| Crystal | Symmetry | System | Method | Result | observed |
|---|---|---|---|---|---|
| cubic MgO | Fm-3m, cubic | (001) slab, 8.3 Å thick layer | HSE06@PBE | calculated band gap E_g 5.20 eV | bulk MgO (magnesia, Fm-3m): band gap = 7.8 eV |
| PbSnSSe | R3m | (11-20) surface, 6.4 Å film | GGA-PBEsol | calculated band gap E_g 0.27 eV | - |
| monoclinic RuRh5 | C2/m, monoclinic | - | GGA-PBE | near-Fermi-level density of states (DOS, window half-width ≈ 0.2 eV) 1.126 states/eV per atom | - |
| hexagonal ordered Ta0.8Nb0.2N | P-6m2, hexagonal | Zr substitutional on Nb (Zr_{Nb}), on 1 of 4 sublattice sites | r²SCAN | substitution energy E_sub -0.21 eV | - |
| orthorhombic SrZrAg2Ga2 | Imm2, orthorhombic | (100) slab, 6.4 Å thick layer | r²SCAN | calculated band gap E_g 0.00 eV | - |
| tetragonal ordered RuGa0.5Al0.5 | P4/mmm, tetragonal | - | GGA-PBEsol | E_f -0.47 eV/atom | - |
| monoclinic ordered NiGe0.5Si0.5 | P21/m, monoclinic | (010) slab, 6.7 Å thick layer | GGA-PBEsol | near-Fermi-level density of states (DOS, window half-width ≈ 0.2 eV) 0.426 states/eV per atom | - |
| BaCu2As2 | - | slab model of the (101) surface, approximately 8 Å thick, indexed in the ordered unit cell, with Bi on the outermost As sites | DFT-LDA | workfunction 4.70 eV | - |
| monoclinic Mg5ZnO6 | C2/m, monoclinic | (100) slab, 12.7 Å thick layer | RPBE | ionisation energy 4.73 eV | - |
| MgZnSe2 | P3m1 | (11-20) surface, 6.2 Å film | r²SCAN | conduction band minimum below the vacuum level 3.16 eV | - |
| CSi7 | P3m1 | (11-20) surface, 5.4 Å film | GGA-PBEsol | near-Fermi-level density of states (DOS, window half-width ≈ 0.2 eV) 0.206 states/eV per atom | - |
| rock-salt HfN | Fm-3m, cubic | (001) slab, 11.2 Å thick layer | DFT-LDA | workfunction 2.64 eV | HfN (Fm-3m): work function = 3.7 eV |